Calculated properties

Within HSE06-D3(BJ)//r²SCAN+rVV10, the reaction As (adatom) + P (top layer) → As (top layer) + P (adatom) (incorporation of an adatom) on clean GaP(110) (1.25 nm² cell) (remark: not checked against measurements) is found to have an incorporation reaction energy, < 0 if favourable of 0.17 eV.

Within RPBE//r²SCAN+rVV10, the reaction Be (adatom) + Ga (top layer) → Be (top layer) + Ga (adatom) (incorporation of an adatom) on unpassivated clean GaAs(110) surface (surface cell area 1.35 nm²) (remark: not checked against measurements) is found to have an E_incorp (negative if energetically favourable) of -1.22 eV.

Within r²SCAN+rVV10, the reaction Zn (adatom) + Al (top layer) → Zn (top layer) + Al (adatom) (incorporation of an adatom) on clean AlAs(110) (1.36 nm² cell) (remark: not checked against measurements) is found to have an incorporation reaction energy, < 0 if favourable of 0.14 eV.